At the PBEsol level, Ag1 Cu2 Ni2 Pd1 (Cmmm) shows a density of states within about 0.2 eV of the Fermi energy of 1.059 states/eV per atom, a spin polarization ratio near the Fermi energy of -37.92 %, an isotropic shear modulus μ (Hill approximation) of 54.30 GPa, a VRH Young's modulus of 143.7 GPa, a highest spin moment of any atom of 0.346 μ_B and a νH of 0.323.
At the LDA level, S3 Se2 Te1 Ti3 (P3m1) (on the lattice of Mo3S3Se2Te) shows a density of states within about 0.2 eV of the Fermi energy of 0.853 states/eV per atom.
According to WC, Sc1 Te1 (P6₃/mmc) has a density of states within about 0.2 eV of the Fermi energy of 0.557 states/eV per atom.
At the r2SCAN level, N2 S1 Sc4 Sn1 (P6̄m2) shows a density of states within about 0.2 eV of the Fermi energy of 0.340 states/eV per atom.
According to WC, Al1 Cu2 Sr1 (P6₃/mmc) has a density of states within about 0.2 eV of the Fermi energy of 0.463 states/eV per atom.
At the LDA level, Au1 Ga1 Te2 (P3m1) shows a density of states within about 0.2 eV of the Fermi energy of 0.635 states/eV per atom.
At the HSE06 level, Zr2Ti2PbAs (I4mm) shows a density of states within about 0.2 eV of the Fermi energy of 0.556 states/eV per atom.
At the LDA (VWN) level, Ag6 Al1 Mg1 (P6̄m2) shows a density of states within about 0.2 eV of the Fermi energy of 0.333 states/eV per atom.